Calculated properties

Within GGA-PBEsol, rhombohedral Au₃Mg₃Ge (space group R3̄m) is found to have a softest optical mode frequency at q = 0 (negative if unstable) of -27.53 cm⁻¹.
orthorhombic WTaN₂ (space group Cmc2₁) was studied in DFT-LDA, where its density of states within about 0.2 eV of the Fermi energy equals 0.398 states/eV per atom.
tetragonal ZnCuTi₄ (space group P4/mmm) was studied in HSE, where its density of states within about 0.2 eV of the Fermi energy equals 0.482 states/eV per atom.
AgCuAsO4 (space group I-4) was studied in HISS (remark: doubtful: it relaxed to a cell whose proportions differ from the given one's by over 8%), where its net spin moment equals 0.14 μB per atom.